Computed values

Within r2SCAN meta-GGA, ReN (P-6m2) is found to have a net magnetic moment μ of 0.00 μB per atom.

O1-NiO2 (P-3m1) was studied in r²SCAN+U+rVV10, where its net magnetic moment μ equals 0.00 μB per atom.

Sr5(AsO4)3F (P63/m) was studied in r2SCAN meta-GGA, where its net magnetic moment μ equals 0.00 μB per atom.

the magnesium nickel zinc germanide MgNi8Zn11Ge4 (#1) was studied in r²SCAN+rVV10, where its net magnetic moment μ equals 0.00 μB per atom.

the barium hafnium niobium oxide Ba3HfNb4O15 (#100) was studied in r2SCAN meta-GGA, where its net magnetic moment μ equals 0.00 μB per atom.

Within r2SCAN meta-GGA, BaLa6Al2ThN6 (#38) (remark: the magnetic order is undecided) is found to have a net magnetic moment μ of 0.06 μB per atom.

Within r2SCAN meta-GGA, the bismuth gallium oxide BiGaO3 (#206) is found to have a net magnetic moment μ of 0.00 μB per atom.

NiGeTeO6 (#163) was studied in r²SCAN+U, where its net magnetic moment μ equals 0.00 μB per atom.

the uranium zirconium phosphide U2Zr6P9 (#162) was studied in r2SCAN meta-GGA, where its net magnetic moment μ equals 0.25 μB per atom.

Within r2SCAN meta-GGA, NaMgZn2GaO5 (#4) is found to have a net magnetic moment μ of 0.00 μB per atom.

AlSiCN (#156) was studied in r²SCAN+rVV10, where its net magnetic moment μ equals 0.00 μB per atom.

Within r2SCAN meta-GGA, the lutetium gold oxide Lu3AuO6 (#2) is found to have a net magnetic moment μ of 0.00 μB per atom.

the magnesium tin phosphide MgSnP2 (#122) was studied in r²SCAN+rVV10, where its net magnetic moment μ equals 0.00 μB per atom.

Within r²SCANh, Cu4Mg8Al3SiSe16 (P-42m) is found to have a net magnetic moment μ of 0.00 μB per atom.

OsInGa2 intermetallic (#113) was studied in r²SCAN+rVV10, where its net magnetic moment μ equals 0.00 μB per atom.

Mg3Co intermetallic (#185) was studied in r2SCAN meta-GGA, where its net magnetic moment μ equals 0.00 μB per atom.

KNa2Th2Mg4P4N2Cl (#139) was studied in r²SCAN+rVV10, where its net magnetic moment μ equals 0.00 μB per atom.

the zirconium indium carbide Zr4InC3 (#194) was studied in r2SCAN meta-GGA, where its net magnetic moment μ equals 0.00 μB per atom.

the magnesium zinc oxide MgZn3O4 (#63) was studied in r2SCAN meta-GGA, where its net magnetic moment μ equals 0.00 μB per atom.

Within r2SCAN meta-GGA, IrPd2Al2Bi intermetallic (#139) is found to have a net magnetic moment μ of 0.00 μB per atom.

HfTaB4 (Cmcm) was studied in r2SCAN meta-GGA, where its net magnetic moment μ equals 0.00 μB per atom.

Within r2SCAN meta-GGA, WRe2Co intermetallic (#63) (remark: the magnetic order is undecided) is found to have a net magnetic moment μ of 0.23 μB per atom.

the rhodium hafnium fluoride RhHfF7 (#14) was studied in r2SCAN meta-GGA, where its net magnetic moment μ equals 0.00 μB per atom.

La2Ir3Al9 (Cmcm) was studied in r2SCAN meta-GGA, where its net magnetic moment μ equals 0.00 μB per atom.